DFT results

- In₆AlP₄As₃ (R3m): HSE enthalpy of formation -0.37 eV per atom
- TiMoInC (P6₃mc): GGA-PBEsol enthalpy of formation -0.49 eV per atom
- Ca₂Rh₃Co (R-3m): MGGAC N(E) within ~0.2 eV of EF 0.720 states/eV per atom, spin polarization ratio near the Fermi energy -21.70 %, maximum local spin moment 1.863 μ_B
- ordered Cd₀.₂₅Zn₀.₇₅Se₀.₇₅Te₀.₂₅ (R3m): HSE calculated minimum direct energy gap 1.444 eV
- B2 CoFe (Pm-3m), -2.4% biaxial strain in the (110) plane: HSE lowest zone-center optical phonon frequency (negative if imaginary) 273.4 1/cm
- ordered Hf₀.₅Zr₀.₅PtGa₂ (Amm2), at 4 GPa: GGA-PBEsol mean atomic volume 16.0 Å3/atom
- Bi₂VSbO₈ (I-4), at 10 GPa: GGA-PBEsol (remark: without LO-TO splitting) highest-frequency Γ mode without LO–TO splitting 790 1/cm
- Cu₂HfSTe₂ (C2/m): PET-OMat-S (machine-learned potential) (remark: without LO-TO splitting) highest-frequency Γ mode without LO–TO splitting 294 1/cm